Within HSE06, F$_\text{O}$-N$_\text{O}$ in θ-aluminum oxide (charge -1, spin 1/2, on the O site with 3 Al at a mean 1.83 Å and the O site with 4 Al at a mean 1.93 Å, about C1 symmetry, nucleus: O with 3 Al at 1.78 to 1.88 Å, 3.4 Å from the atom with the most spin) (remark: this charge is never the stable one) is found to have a smallest-magnitude principal value of the ¹⁷O hyperfine tensor of -89.7 MHz, a principal component of A(¹⁷O) with the second-largest magnitude of -90.3 MHz, a ¹⁷O principal hyperfine coupling constant (largest in magnitude) of -107 MHz and a core-polarisation term of the isotropic ¹⁷O HFCC of 2.65 MHz.

Mg$_\text{Hf}$-H$_\text{i}$ in ferroelectric orthorhombic hafnia (charge 0, spin 1/2, about C1 symmetry, nucleus: O with 2 Hf at 2.00 to 2.09 Å and 1 Mg at 2.13 Å, 2.64 Å from the atom with the most spin) was studied in HSE06 (remark: this charge is never the stable one; the electron may be partly the host's own), where its smallest-magnitude principal value of the ¹⁷O hyperfine tensor equals -0.49 MHz, its principal component of A(¹⁷O) with the second-largest magnitude equals -0.73 MHz, its ¹⁷O principal hyperfine coupling constant (largest in magnitude) equals -24.4 MHz and its core-polarisation term of the isotropic ¹⁷O HFCC equals 6.45 MHz.

Within HSE06, Fe$_\text{Ga}$-Zn$_\text{Ga}$ in β-gallium(III) oxide (charge 0, spin 2, on the Ga site with 4 O at a mean 1.84 Å and the Ga site with 6 O at a mean 2.00 Å, about C1 symmetry, nucleus: O with 2 Ga at 1.85 to 1.86 Å and 1 Fe at 1.92 Å, 1.92 Å from the atom with the most spin) is found to have a smallest-magnitude principal value of the ¹⁷O hyperfine tensor of -10.5 MHz, a principal component of A(¹⁷O) with the second-largest magnitude of -13.6 MHz, a ¹⁷O principal hyperfine coupling constant (largest in magnitude) of -16.4 MHz and a core-polarisation term of the isotropic ¹⁷O HFCC of 2.17 MHz.

Sc$_\text{Zr}$-Sc$_\text{Zr}$ in monoclinic zirconium dioxide (P2$_1$/c) (charge -1, spin 1/2, about C1 symmetry, nucleus: O with 2 Zr at 2.02 to 2.05 Å and 1 Sc at 2.15 Å, 2.76 Å from the atom with the most spin) was studied in HSE06 (remark: this charge is never the stable one), where its smallest-magnitude principal value of the ¹⁷O hyperfine tensor equals 0.71 MHz, its principal component of A(¹⁷O) with the second-largest magnitude equals 0.95 MHz, its ¹⁷O principal hyperfine coupling constant (largest in magnitude) equals -10.2 MHz and its core-polarisation term of the isotropic ¹⁷O HFCC equals 2.91 MHz.